Simulation summary

Within PBEsol on HSE06 geometries, the Sn_Ga–Ca_Ga pair in monoclinic Ga₂O₃ (charge +1, spin 1/2, on the Ga site with 6 O at a mean 2.00 Å and the Ga site with 6 O at a mean 2.00 Å, about C1 symmetry, nucleus: Ga with 6 O at 1.94 to 2.08 Å, 4.38 Å from the atom with the most spin) is found to have a nuclear quadrupole coupling constant (NQCC) of gallium-69 of 11.0 MHz and a Voronoi spin population of the atom of 0.000 electrons. Within HSE06, As on N's site next to Mn on Ga's site in wurtzite GaN in P63mc (charge +2, spin 1, about C3v symmetry, nucleus: Ga with 4 N at 1.93 to 2.03 Å, 3.26 Å from the atom with the most spin, mean of 6 alike) is found to have a nuclear quadrupole coupling constant (NQCC) of gallium-69 of 27.0 MHz, an EFG asymmetry (V_xx − V_yy)/V_zz of 0.21, a Voronoi spin population of the atom of 0.006 electrons, a N_s↑ − N_s↓ in the atom's PAW sphere of 0.003 electrons, a PAW-sphere p spin population of the atom of 0.004 electrons and a d-orbital spin population in the atom's PAW sphere of -0.001 electrons.